First-principles data

At the GAM level, the (001) surface of CoGeO3 (space group C2/c) (4.9 Å film) shows an electron affinity χ of 4.96 eV.

According to rev-vdW-DF2, the ordered CdSn₀.₅Ge₀.₅As₂(100) surface (space group I4̄) (film thickness 15.1 Å) (remark: doubtful: it includes the strain energy of another functional's geometry) has a γ_surf of 0.66 J m-2.

According to HSE06, the La₂PtGa(010) surface (space group P2₁/m) (film thickness 6.5 Å) has a work function of 3.13 eV.

According to MS1, the FrK₂H₃(112̄0) surface (space group P3̄m1) (film thickness 8.3 Å) has an electron affinity χ of 0.70 eV.

According to PBEsol+D3(BJ), BPSe₄ (space group I4̄) has a calculated largest E_g near the Fermi energy of 1.155 eV and a calculated energy gap between occupied and unoccupied states of 1.155 eV.

At the PBEsol level, Cr₂Ta₂C₃ (space group C2/m) shows a Debye characteristic temperature from elastic data of 589.8 K.

At the SevenNet-l3i5 (machine-learned potential) level, MnIr2Al3 (space group P4/mmm) shows a formation energy of -0.74 eV/atom.

At the r2SCAN level, a neutral Sr vacancy in BaSrCoWO6 (space group F-43m) (40-atom cell) (remark: not the ground state) shows a total magnetic moment per cell of 14 Bohr magnetons and a maximum local spin moment of 2.900 Bohr magnetons.